Crystal, System, Method, Remark, Result
substrate-free (0001) slab of 6 cation planes cut from hexagonal La2O3 (space group P-3m1), "indexed on a 3.9 × 3.9 × 6.1 Å cell, 2×2 cell, bare, doped with 2 N for O and 1 O vacancy per 53 Å² cell, dopants in the second cation layer", LDA on r²SCAN+rVV10 geometries, not checked against measurements, "energy of solution of nitrogen from NH3, releasing H2O 3.836 eV per N; change in vacuum-level offset upon doping (face nearer the dopants minus far face) -0.42 eV"
isolated slab with 6 metal-atom layers built from bulk ferroelectric Pca21 Hf0.5Zr0.5O2 in the (010) orientation, "polar axis c, Hf and Zr in alternate planes, 2×1 cell, bare, doped with 2 N for O and 1 O vacancy per 53 Å² cell, dopants in the middle layers", one-shot HSE06 on r²SCAN+rVV10 orbitals and geometries, not checked against measurements; the doped film is only metastable; includes a rearrangement of a face, "energy of solution of nitrogen from NH3, releasing H2O 2.542 eV per N"
isolated slab with 6 metal-atom layers built from bulk ferroelectric Pca21 HfO2 in the (001) orientation, "polar axis c, 1×2 cell, with 2 × (OH⁻ added on the positive face and H⁺ added on the negative face), doped with 2 N for O and 1 O vacancy per 52 Å² cell, dopants in the middle layers", LDA on r²SCAN+rVV10 geometries, not checked against measurements; the doped film is only metastable; includes a rearrangement of a face, "energy of solution of nitrogen from NH3, releasing H2O 2.960 eV per N"
a free-standing (110) film of 6 cation layers cut from rutile (P42/mnm) TiO2, "2×1 cell, bare, doped with 1 N for O and 1 F for O per 38 Å² cell, dopants in the middle layers", one-shot HSE06 on r²SCAN+rVV10 orbitals and geometries, not checked against measurements, "E_sol, N from HF and NH3, H2O given off 1.453 eV per N"